VSiC2 (P3m1) by MACE-MPA-0 (machine-learned potential) (remark: without LO-TO splitting) → highest-frequency Γ mode without LO–TO splitting 717 1/cm
Rh4CuZnGa2 (P4/mmm), P4/mmm order with 100% unlike pairs by PBEsol → volume 13 Å3/atom